Simulation summary

Q: What does r2SCAN give for an O atom (bonded to 3 In and 1 Ga; 3.27 Å from the defect) at interstitial H (charge -1; as a hydroxyl; nearest metals Zn at 2.4 Å, In at 2.7 Å, Zn at 2.8 Å, In at 2.9 Å and In at 2.9 Å) in amorphous InGaZnO4 of low density (5.24 g/cm³) (remark: not checked against measurements; a learned potential made the glass; it may ionize in a larger cell; metals trap two of the electrons, and in HSE06 such forms are almost never as stable as charge +1; without the cell's charged background, about 0.2 eV higher per unit of positive charge; with the core hole its sign may differ)?
A: The initial-state O 1s core-level shift (CLS) from the mean O binding energy in the defect-free film is 0.00 eV and the defect-induced initial-state shift in the O 1s binding energy of the same atom is 0.03 eV.